Simulation summary

Calculations on the reaction SiH2Cl* → SiH2* + Cl* (decomposition of an adsorbed fragment; the group's Cl moves to a surface Si atom that is three or more bonds from its site, and its Si atom bonds to a surface Si atom that is two bonds from its site) at the two atoms of one dimer (Si-SiH2Cl and Si-Cl) on otherwise clean Si(001)-2×1 with one Ge atom replacing the atom at the nearest equivalent top site not bonded to the site (2.36 nm² cell) with HSE06-D3(BJ)//r2SCAN+rVV10 (remark: not checked against measurements; a state with two lone dangling bonds may have a lower, spin-polarized form; the reference surface relaxed to a lower form) yield a reaction energy of -0.47 eV.
With rev-vdW-DF2, we obtain for CH3CH2OH(ads) → CH3CHOH(ads) + H(ads) on Ru(0001) at a CH2CHCH2 precoverage of 2.9 nm⁻² (1.02 nm² cell) (remark: not checked against measurements) a reaction energy (each species adsorbed separately) of -0.21 eV.